According to r²SCAN on HSE06 geometries, an oxygen interstitial in 4H-SiC (4H polytype, charge +1, spin 1/2, about Cs symmetry, nucleus: C with 4 Si at 1.86 to 1.93 Å, 3.07 Å from the atom with the most spin, mean of 2 alike) (remark: in a test radical the isotropic part was over 25% off the all-electron value) has an isotropic ¹³C hyperfine coupling a of 8.66 MHz and an axial ¹³C hyperfine coupling b (A∥ = a + 2b) of 1.99 MHz.